Formula, Space group, System, Method, Remark, Result
amorphous oxide of In and Ga in the atomic ratio 1:2, -, "O atom (bonded to 2 Ga at 1.77 to 1.78 Å), defect-free quenched configuration #6", HSE06 on r²SCAN geometries, such values missed their lab check; a learned potential made the glass, ¹⁷O quadrupolar coupling constant C_Q -6.91 MHz
amorphous SiO2 with surface densities of 2.1 OSi(CH3)3 per nm² and 2.1 OH per nm², -, "one impact of a neutral 25 eV Ar atom, normal incidence aimed 1.65 Å from H and 0.92 Å from O, these being 1.5 Å above and 1.2 Å below the top respectively, slab at 0 K, at F_max on the projectile", RPBE on r²SCAN geometries, "not checked against measurements; one trajectory, not a mean; a learned potential made the glass", "E_pot − E_pot(slab at rest, projectile at ∞) 7.57 eV"
baddeleyite-type HfO2, -, "W-H pair (W_{Hf}–H_{i}), net spin moment: 0 μB for charge +3, 1 μB for charge +2", r2SCAN meta-GGA, the pair isn't bound at some charges, "configuration coordinate displacement ΔQ for the +3/+2 transition 1.51 amu^½ Å; largest atom displacement on changing charge state, +3/+2 0.12 Å"
Ru, Fm-3m, "uniaxial strain εzz, z ⊥ (110), εxx = εyy = εxy = 0", r2SCAN meta-GGA, "run without spin, though a magnetic state lies lower at the highest stress; past the first instability in r2SCAN", interatomic distance for the most elongated Ru–Ru neighbor pair under 24% tensile strain 3.319 Å; interatomic distance for the most elongated Ru–Ru neighbor pair under 27% tensile strain 3.399 Å
bulk GaP (F-43m) in which 1.56% of the phosphorus sites are occupied by germanium (impurity density 3.9×10²⁰ cm⁻³), -, "neutral dopants arranged periodically, fixed undoped r2SCAN cell, without spin-orbit interaction", LAK on r²SCAN geometries, not checked against measurements; its carriers are neither clearly free nor bound; the valence band edge is ill-defined, Ev(doped) − Ev(undoped) for the lowest sublevel of the split edge -0.270 eV; spectral weight w of the lowest-lying state split from the VB edge 26 %; doping-induced shift of the second-lowest VBM-derived level 0.171 eV; second-lowest-sublevel spectral weight of the split valence band edge Ev 73 %
initially unpassivated InP(110) with bromine adsorbed to an areal density of 4.1 atoms/nm², -, "reaction 1/2 Br2(g) → Br(surface), 1.47 nm² slab cell", HSE06//r²SCAN+rVV10, "r2SCAN+rVV10 missed its lab check on metals; a rebuilt layer, which a real surface needn't reach", "coverage-averaged reaction energy, 0 → this coverage -1.54 eV; incremental reaction energy, averaged from 2.7 per nm² up to this coverage -1.49 eV"
HfF4(100), -, "ligand transfer F* + HI → I* + HF, which hands I to a top Hf atom (originally bonded to 6 F), 1.52 nm² cell", r²SCAN+rVV10, -, "I-Hf separation at the saddle point (bond formed in the reaction) 3.01 Å; H-F separation at the saddle point (bond formed in the reaction) 1.32 Å; hydrogen-iodine distance in the transition-state geometry, for the bond that breaks 1.78 Å; fluorine-hafnium distance in the transition-state geometry, for the bond that breaks 2.04 Å; ω_imag at the TS, lower bound on its absolute value 483 1/cm"
Al3Ru2, I4/mmm, "Bi dissolved, element-rich limits at μi = μi(pure element) or where a vacancy formation energy reaches zero, other compounds neglected", PBEsol on r²SCAN geometries, the same calculation in r2SCAN missed its lab check; this route is in doubt, "equilibrium Ea for Ru-vacancy-assisted diffusion from the ground-state site, Ru-rich 7.75 eV; equilibrium activation energy for diffusion by the Al vacancy mechanism, relative to its most stable site (Ru-rich limit) 2.98 eV; equilibrium activation energy for diffusion by the Ru vacancy mechanism, relative to its most stable site (Al-rich limit) 3.59 eV; equilibrium Ea for Al-vacancy-assisted diffusion from the ground-state site, Al-rich 4.41 eV"
amorphous oxide of In and Ga in the atomic ratio 1:5, -, "Ga atom (bonded to 4 O; 2.22 Å from the defect) at interstitial H (charge -1; as a hydroxyl; nearest metals Ga at 2.2 Å, In at 2.6 Å, Ga at 2.8 Å, Ga at 2.8 Å and Ga at 3.1 Å)", HSE06 on r²SCAN geometries, "such values missed their lab check; a learned potential made the glass; metals trap two of the electrons, and in HSE06 such forms are almost never as stable as charge +1; includes a lasting rearrangement of the glass", ⁷¹Ga C_Q -15.0 MHz
Mo(CH2CHCH2)Cp(CO)2 adsorbed on Mo(321) precovered with 1.8 (Cp) per nm², -, slab cell with a surface area of 1.67 nm², RPBE//rev-vdW-DF2, "the same calculation in rev-vdW-DF2 missed its lab check on clean surfaces; an adsorbate's ring lies on the surface, and has nearly left its metal; it may split as it lands", ΔE_ads (negative for stable adsorption) -1.18 eV
the gas-phase ligand exchange ZrHF3 + BH3 → ZrH2F2 + BH2F, -, -, collision-limit rate theory on PW6B95-D3(BJ)//ωB97X-D3(BJ), "not checked against measurements; no saddle was found, and the real rate may be far lower; the pair may be trapped as a complex", "log10 k∞ at 100 °C (upper limit, k∞ in cm³ molecule⁻¹ s⁻¹) -19.6; log10 k∞ at 200 °C (upper limit, k∞ in cm³ molecule⁻¹ s⁻¹) -17.2; log10 k∞ at 300 °C (upper limit, k∞ in cm³ molecule⁻¹ s⁻¹) -15.7; log10 k∞ at 400 °C (upper limit, k∞ in cm³ molecule⁻¹ s⁻¹) -14.6"
N2H4* → 2 NH2* on acac-precovered Rh(211) (1.7 acac/nm²), -, "1.78 nm² cell, acac: acetylacetonate", r²SCAN+rVV10//rev-vdW-DF2, the same calculation in rev-vdW-DF2 missed its lab check on clean surfaces' barriers; any barrier to entering the layer is left out; the slab's lower magnetic state isn't used, transition-state energy referenced to the vapor-phase reactant -1.47 eV